{"formula": "Sm2K3SbTe6", "sg": "No. 12", "xc": "r2SCAN+rVV10", "average atomic basin volume of potassium from Bader analysis [Å^3]": 22.4, "average atomic basin volume of samarium from Bader analysis [Å^3]": 20.3, "average atomic basin volume of antimony from Bader analysis [Å^3]": 25.1, "average atomic basin volume of tellurium from Bader analysis [Å^3]": 49.4}
{"formula": "Ni3Ge", "sg": "No. 194", "xc": "DFT-r2SCAN", "average atomic basin volume of nickel from Bader analysis [Å^3]": 10.6, "average atomic basin volume of germanium from Bader analysis [Å^3]": 12.4}
{"formula": "Pt5CrSb", "sg": "No. 123", "xc": "DFT-r2SCAN", "average atomic basin volume of chromium from Bader analysis [Å^3]": 9.6, "average atomic basin volume of platinum from Bader analysis [Å^3]": 18.2, "average atomic basin volume of antimony from Bader analysis [Å^3]": 16.9}
{"formula": "Rh2Y3Ge3", "sg": "No. 63", "xc": "DFT-r2SCAN", "average atomic basin volume of yttrium from Bader analysis [Å^3]": 15.7, "average atomic basin volume of rhodium from Bader analysis [Å^3]": 22.9, "average atomic basin volume of germanium from Bader analysis [Å^3]": 22.5}
{"formula": "PaBa2KS5", "sg": "No. 71", "xc": "r2SCAN+rVV10", "average atomic basin volume of potassium from Bader analysis [Å^3]": 26.0, "average atomic basin volume of barium from Bader analysis [Å^3]": 28.6, "average atomic basin volume of protactinium from Bader analysis [Å^3]": 18.1, "average atomic basin volume of sulfur from Bader analysis [Å^3]": 36.7}
{"formula": "Ni6Si2B", "sg": "No. 189", "xc": "DFT-r2SCAN", "average atomic basin volume of nickel from Bader analysis [Å^3]": 10.3, "average atomic basin volume of silicon from Bader analysis [Å^3]": 10.4, "average atomic basin volume of boron from Bader analysis [Å^3]": 7.2}
{"formula": "Ca2GeSe3", "sg": "No. 71", "xc": "r2SCAN+rVV10", "average atomic basin volume of calcium from Bader analysis [Å^3]": 13.6, "average atomic basin volume of germanium from Bader analysis [Å^3]": 18.9, "average atomic basin volume of selenium from Bader analysis [Å^3]": 34.1}
{"formula": "trirutile Ta2CoO6", "xc": "r2SCAN+U", "average atomic basin volume of cobalt from Bader analysis [Å^3]": 9.2, "average atomic basin volume of tantalum from Bader analysis [Å^3]": 8.9, "average atomic basin volume of oxygen from Bader analysis [Å^3]": 12.7}
{"formula": "La5Cu19P12", "sg": "P-62m", "xc": "DFT-r2SCAN", "average atomic basin volume of lanthanum from Bader analysis [Å^3]": 19.9, "average atomic basin volume of copper from Bader analysis [Å^3]": 12.3, "average atomic basin volume of phosphorus from Bader analysis [Å^3]": 18.6}
{"formula": "BaTlNaO3", "sg": "No. 15", "xc": "DFT-r2SCAN", "average atomic basin volume of sodium from Bader analysis [Å^3]": 8.2, "average atomic basin volume of thallium from Bader analysis [Å^3]": 18.1, "average atomic basin volume of barium from Bader analysis [Å^3]": 24.1, "average atomic basin volume of oxygen from Bader analysis [Å^3]": 15.8}
{"formula": "Al16Pt9Ba2", "sg": "No. 71", "xc": "DFT-r2SCAN", "average atomic basin volume of barium from Bader analysis [Å^3]": 23.8, "average atomic basin volume of platinum from Bader analysis [Å^3]": 33.8, "average atomic basin volume of aluminum from Bader analysis [Å^3]": 7.5}
{"formula": "YAG (Al5Y3O12)", "sg": "No. 230", "xc": "DFT-r2SCAN", "average atomic basin volume of yttrium from Bader analysis [Å^3]": 11.8, "average atomic basin volume of aluminum from Bader analysis [Å^3]": 3.4, "average atomic basin volume of oxygen from Bader analysis [Å^3]": 13.7}
{"formula": "V2FrS4", "sg": "No. 58", "xc": "DFT-r2SCAN", "average atomic basin volume of francium from Bader analysis [Å^3]": 38.9, "average atomic basin volume of vanadium from Bader analysis [Å^3]": 9.4, "average atomic basin volume of sulfur from Bader analysis [Å^3]": 25.2}
{"formula": "AlZnCu4TiSc", "sg": "No. 123", "xc": "DFT-r2SCAN", "average atomic basin volume of scandium from Bader analysis [Å^3]": 10.3, "average atomic basin volume of titanium from Bader analysis [Å^3]": 10.2, "average atomic basin volume of copper from Bader analysis [Å^3]": 16.2, "average atomic basin volume of zinc from Bader analysis [Å^3]": 13.5, "average atomic basin volume of aluminum from Bader analysis [Å^3]": 11.6}
{"formula": "Ni5YGe2", "sg": "No. 71", "xc": "DFT-r2SCAN", "average atomic basin volume of yttrium from Bader analysis [Å^3]": 14.6, "average atomic basin volume of nickel from Bader analysis [Å^3]": 13.1, "average atomic basin volume of germanium from Bader analysis [Å^3]": 15.1}
{"formula": "Zn3PdSc", "sg": "No. 221", "xc": "DFT-r2SCAN", "average atomic basin volume of scandium from Bader analysis [Å^3]": 11.4, "average atomic basin volume of palladium from Bader analysis [Å^3]": 19.9, "average atomic basin volume of zinc from Bader analysis [Å^3]": 16.3}